Calculated properties

gaseous ScCl2Br⁺, doublet, cation of: bromodichloroscandium / ωB97X-D3(BJ) / shortest Sc–Cl bond length (central atom to ligand) 2.190 Å / center-to-ligand d_max(Sc–Cl) 2.294 Å / distance between Sc and Br 2.518 Å / smallest angle subtended at scandium by its bromine and chlorine neighbours 71 ° / ∠(Br–Sc–Cl)_max 119 ° / Cl–Sc–Cl angle 120 °
gaseous ScCl3(NH3)⁻, doublet, anion of: amminetrichloroscandium / ωB97X-D3(BJ) / shortest Sc–Cl bond length (central atom to ligand) 2.415 Å / center-to-ligand d_max(Sc–Cl) 2.465 Å / distance between Sc and N 2.377 Å / Cl-Sc-Cl bond angle (min.) 110 ° / largest ∠Cl–Sc–Cl 133 ° / smallest angle subtended at scandium by its chlorine and nitrogen neighbours 80 °
gaseous ScCl3(OH2)⁻, doublet, anion of: aquatrichloroscandium / ωB97X-D3(BJ) / shortest Sc–Cl bond length (central atom to ligand) 2.405 Å / center-to-ligand d_max(Sc–Cl) 2.473 Å / distance between Sc and O 2.400 Å / Cl-Sc-Cl bond angle (min.) 114 ° / largest ∠Cl–Sc–Cl 126 ° / smallest angle subtended at scandium by its chlorine and oxygen neighbours 77 °